WC predicts that BaCO₃ (barium carbonate) (R3m) (+1% biaxial strain in the (0001) plane) has an energy relative to the unstrained cell of 0.883 meV/atom and a mean in-plane stress, positive in tension of 0.957 GPa. rVV10 predicts that AlPSnS (P3m1) (remark: without LO-TO splitting) has a highest zone-center phonon frequency of 363 cm-1. r²SCAN predicts that KMgRhCl₆ (P312) (remark: doubtful) has a hole mass (harmonic mean over directions) of 4.357 m_e. GGA-PBEsol gives Ga2AlBSb4 (I-42m) an elastic constant C13 of 44.05 GPa, an elastic constant C33 of 94.72 GPa, an elastic constant C44 of 47.36 GPa, a Poisson's ratio (Hill average) of 0.246, a Vickers hardness (empirical estimate) of 5.718 GPa and a longitudinal speed of sound in a polycrystal of 4.570 km/s.